| formula | system | theory | remark | result |
|---|---|---|---|---|
| non-crystalline ZrO2 layer over a non-crystalline Al2O3 underlayer | O atom (bonded to 3 Al at 1.85 to 1.99 Å; 3.4 Å from the defect's centre; 1.6 Å into the amorphous Al2O3 from the interface) at interstitial H (charge +1; 2.2 Å into the amorphous Al2O3 from the interface) in a stack | HSE06 ΔSCF | atoms' shifts narrowly missed their lab check; one small model of the interface; includes a wider rearrangement of the stack; includes this model's interface dipole | core-level shift (CLS) of O 1s from its mean binding energy inside the pristine (defect-free) amorphous ZrO2 1.23 eV |
| non-crystalline SiO2 layer over a non-crystalline InGaZnO4 underlayer | O atom (bonded to 2 Si at 1.67 to 1.68 Å and 1 In at 2.34 Å; 5.4 Å from the defect's centre; 2.9 Å into the amorphous SiO2 from the interface) at an O vacancy (charge +2; 1.3 Å into the amorphous InGaZnO4 from the interface) in a stack | r²SCAN ΔSCF on HSE06 geometries | atoms' shifts narrowly missed their lab check; one small model of the interface; includes a wider rearrangement of the stack; atoms move off their sites; includes this model's interface dipole; not converged with the cell's size | core-level shift (CLS) of O 1s from its mean binding energy inside the pristine (defect-free) amorphous InGaZnO4 2.73 eV |